With r2SCAN, we obtain for a vacancy–Zn defect pair (VGa–ZnGa) in InGaZnO4 (P2/m) (ordered-cation model, N↑ − N↓ equivalent to 3 μB at q = +1 and 2 μB at q = 0, q = +1 not in its lowest-energy configuration but a metastable one) (remark: the same atoms are lower as another defect; one charge would lose its carrier to a band; this method missed its lab check) a transition level above valence band (+1/0) of -0.02 eV and a transition level below conduction band (+1/0) of 1.81 eV. Calculations on a single Zr adatom on TiN(111) with 1 ML of O occupying the sites of the next N layer with r²SCAN+rVV10 (remark: an idealized termination) yield a distance to the nearest O atom (at the easiest hop's saddle) of 1.97 Å, a height above the clean surface's outermost atom (at the easiest hop's saddle) of 1.19 Å, a Bader charge (at the easiest hop's saddle) of 1.99 e and a magnitude of its Hirshfeld spin moment (at the easiest hop's saddle) of 0.39 μB. Calculations on O vacancy with added Cl near the amorphous Al2O3/amorphous SiO2 interface (in the amorphous Al2O3, 0.6 Å away from interface 1) with r2SCAN (remark: one site in one model; includes a wider rearrangement of the stack; its depth differs with its charge; the same calculation in HSE06 missed its lab check) yield a transition level above valence band of amorphous Al2O3 (+1/-1) of 3.11 eV. Calculations on gaseous Ni(CO)3(N2) (name: tricarbonyl(dinitrogen)nickel) with binary-encounter-Bethe (BEB) theory on G0W0 levels//ωB97X-D3(BJ) (remark: not checked against measurements) yield a total electron-impact ionization cross section at 10 eV of 0.379 Å², a total electron-impact ionization cross section at 12 eV of 0.883 Å², a total electron-impact ionization cross section at 15 eV of 1.56 Å², a total electron-impact ionization cross section at 20 eV of 3.90 Å², a total electron-impact ionization cross section at 30 eV of 8.62 Å² and a total electron-impact ionization cross section at 50 eV of 13.4 Å². With harmonic transition-state theory on optB88-vdW//rev-vdW-DF2, we obtain for the surface step CHNH2* → NH2* + CH* on Al-terminated ZrAl3(110) with the D0₂₃ structure (remark: the same calculation in rev-vdW-DF2 missed its lab check on barriers) a log10 of the forward rate constant in s⁻¹ (200 °C) of 7.2, a log10 of the forward rate constant in s⁻¹ (300 °C) of 8.3, a log10 of the forward rate constant in s⁻¹ (400 °C) of 9.2 and a log10 of the backward rate constant in s⁻¹ (300 °C, per site at unit coverages) of -8.1. Calculations on an m-ZrO2 (001) slab in vacuum (P21/c, 6 cation layers) (2×1 cell, bare, doped with 2 N for O and 1 O vacancy per 54 Å² cell, dopants in the outermost cation layer) with one-shot HSE06 on r²SCAN+rVV10 orbitals and geometries (remark: not checked against measurements; the k-mesh can miss a band edge) yield an ionisation energy (face near the dopants) of 7.40 eV, an ionisation energy (far face) of 8.12 eV, an electron affinity (face near the dopants) of 2.74 eV, an electron affinity (far face) of 3.46 eV and a calculated band gap (counting any surface states) of 4.66 eV. With HISS, we obtain for a Ti-site vacancy (VTi) in antiferrodistortive SrTiO3 (N↑ − N↓ equivalent to 0 μB at q = 0 and 1 μB at q = -1, higher-lying local minimum at q = 0) (remark: a lower electronic state was found; one charge is never the lowest (negative U); depends on the cell's size; may include a distortion of the host itself; such values missed their lab check) a vertical emission energy if radiative (electron capture at charge 0) of 2.19 eV and a vertical photoionization energy (hole release from charge 0) of 1.87 eV. With r²SCAN on r²SCAN+rVV10 geometries, we obtain for the reaction Si-H + HBr → Si-Br + H2 of one molecule with one Si-H bond in silicon-rich a-SiN:H ([H] = 13 at.%, cell composition Si52N56H16) (at one 1.5 Å bond picked for a low transition state and for a low product, with the attacked Si bonded to 1 H, 2 N and 1 Si, and the leaving H to 1 Si) (remark: barely checked against measurements; the glass is a bond-switching model; probably about 0.2 eV too low, to judge by coupled cluster on molecules) a transition-state energy (relative to the free gas and the empty glass) of 0.35 eV and an activation barrier (from the molecule's lowest state beside the bond) of 0.32 eV. With rev-vdW-DF2//r²SCAN+rVV10, we obtain for the etch step (*N)2(*NH)Hf(NH2) + HCl(g) → (*N)2(*NH)HfCl + NH3(g) (HCl replacing NH2; Hf in place of the reacting Si atom; the site also has a dative bond to *NH) on β-Si3N4(0001) slab capped with 6.0 NH2/nm² and 6.0 NH/nm² (lateral cell size: 1.50 nm²) (remark: not checked against measurements) a reaction energy (from the separated reactants to the separated products) of -1.40 eV, a reaction energy (from the separated reactants to the adsorbed products, before desorption) of -1.79 eV and a desorption energy of the gaseous product of 0.39 eV. Calculations on an In dangling-bond defect (two In–P back bonds, one In–O) in the interfacial region of Al2O3 on In-terminated InP(001) (0.5 Å into the InP from interface 1, the upper cation-terminated (001) face of InP against Al2O3, total charge 0, reaction: In-H → bare In + H on a nearby anion) with HISS + transition-state theory with a kT/h prefactor (remark: one path at one site in one model; not checked against measurements) yield a log10 of the zero-point-corrected forward rate per second (at 125 °C) of -0.8, a log10 of the zero-point-corrected forward rate per second (at 400 °C) of 5.0, a log10 of the zero-point-corrected reverse rate per second (at 125 °C) of 7.5 and a log10 of the zero-point-corrected reverse rate per second (at 400 °C) of 9.9. Calculations on the reaction Zr(acnac)* + 3 F* → Zr vacancy + ZrF3(acnac)(g) (acnac = 4-iminopent-2-en-2-olate) at a top Zr atom (originally bonded to 6 F) on ZrF4(100) in the β phase (in-plane supercell area: 1.54 nm2) with RPBE//r²SCAN+rVV10 (remark: not checked against measurements) yield a desorption energy of the etch product of 0.67 eV. Calculations on an O vacancy near the interface of SiO2 on Si(110) (3.4 Å into the amorphous SiO2 from interface 2, at a site bonded to 2 Si) with HSE06 (remark: one site in one model; one charge is only metastable; the carrier is trapped on other atoms nearby; its rebonding leaves an atom further out short of a bond; this method missed its lab check; includes rebonding) yield a mass-weighted displacement ΔQ between the charge states (+1/0) of 14.6 amu^½ Å.